Calculated properties

ordered W<sub>0.5</sub>Mo<sub>0.5</sub>Se<sub>0.75</sub>Te<sub>1.25</sub> in P3m1, -1.6% biaxial strain parallel to (0001) by rev-vdW-DF2 -> cell volume per atom 22.9 Å³/atom
LiRuIn<sub>2</sub> in Fm-3m by PET-OMat-S (machine-learned potential) (remark: without LO-TO splitting) -> top zone-centre optical mode 323 cm^-1